According to r2SCAN shifted to the HSE06 gap+SOC, AcI2F [R3m] has a refractive index at 589 nm (E ⊥ c) of 2.04 and an index of refraction along c at a wavelength of 589 nm of 2.10.
According to r2SCAN shifted to the HSE06 gap, Ir1 O8 Rh1 Sr2 [P-1] has a n (λ = 589 nm, E at 20° to a) of 2.24, a 589 nm refractive index along an indicatrix axis inclined at 37° to b of 3.33 and a refractive index at 32° from [001] at a wavelength of 589 nm of 3.66.
According to r2SCAN shifted to the HSE06 gap+SOC, Ag1 At4 Li3 [I-42m] has a refractive index at 589 nm (E ⊥ c) of 2.19 and an index of refraction along c at a wavelength of 589 nm of 2.18.
At the r2SCAN+rVV10 shifted to the HSE06 gap level, C18H12O6Si [P-1] shows a refractive index at 55° from [001] at a wavelength of 589 nm of 1.69, a 589 nm refractive index along an indicatrix axis inclined at 11° to b of 1.88 and a refractive index at 36° from [001] at a wavelength of 589 nm of 2.01.
At the r2SCAN+rVV10 shifted to the HSE06 gap level, Rb2HfBrCl5 [I4mm] shows a refractive index at 589 nm (E ⊥ c) of 1.81 and an index of refraction along c at a wavelength of 589 nm of 1.83.
According to r2SCAN+rVV10 shifted to the HSE06 gap, NbSeS [R3m] has a refractive index at 589 nm (E ⊥ c) of 3.08 and an index of refraction along c at a wavelength of 589 nm of 2.67.
At the r2SCAN shifted to the HSE06 gap level, BiGa2AlO6 [C2/c] shows a refractive index along a* (λ = 589 nm) of 1.94, a nb(589 nm) of 1.96 and an index of refraction along c at a wavelength of 589 nm of 2.02.
At the r2SCAN shifted to the HSE06 gap level, Na2LuMoO4(PO4) [Ibca] shows a refractive index at 589 nm for light polarized along a of 1.76, a nb(589 nm) of 1.80 and an index of refraction along c at a wavelength of 589 nm of 1.77.
At the r2SCAN+U shifted to the HSE06 gap level, Au2 Ga1 Ni1 O6 [C2/c] shows an index of refraction at 589 nm for light polarized perpendicular to the ab-plane of 2.54, a nb(589 nm) of 3.11 and a refractive index at 589 nm for light polarized along a of 3.13.
At the r2SCAN shifted to the HSE06 gap level, Hg1 S2 Zn1 [R3m] shows a refractive index at 589 nm (E ⊥ c) of 2.66 and an index of refraction along c at a wavelength of 589 nm of 2.92.
At the r2SCAN shifted to the HSE06 gap level, Ni1 Pa1 S3 Tl1 [Cmcm] shows a refractive index at 589 nm for light polarized along a of 3.71, a nb(589 nm) of 3.19 and an index of refraction along c at a wavelength of 589 nm of 4.41.
According to r2SCAN+rVV10 shifted to the HSE06 gap, Ac1 Cl1 Tl1 [R-3m] has a refractive index at 589 nm (E ⊥ c) of 4.67 and an index of refraction along c at a wavelength of 589 nm of 4.63.